Computed values

Task: estimate the r2SCAN+rVV10 result for C10H5Cl4NS2 (space group P21).
Answer: calculated least direct gap 2.85 eV

Task: estimate the HSE06 result for the titanium vanadium oxide TiVO₄ (space group P1).
Answer: calculated least direct gap 2.25 eV